Calculated properties

Crystal  Symmetry  Theory  Energy separation between the VBM and the opposite-spin valence band edge [eV]
Ag20 Bi3 F32 Ru1  No. 82  r2SCAN meta-GGA  0.01
Ga1 Ge2 Li1 N4  No. 82  a calculation of effective masses (r²SCAN on HSE06's structure, without spin-orbit coupling)  0.00